Within r2SCAN, Cu4Ge4Lu3 (space group No. 71) is found to have a reflectance (450 nm) of 48 %, a reflectance (550 nm) of 46 %, a reflectance (633 nm) of 49 % and a reflectance (650 nm) of 50 %.
Pt2ScSn2Zr (space group No. 160) was studied in r2SCAN, where its reflectance (450 nm) equals 53 %, its reflectance (550 nm) equals 47 %, its reflectance (633 nm) equals 39 % and its reflectance (650 nm) equals 37 %.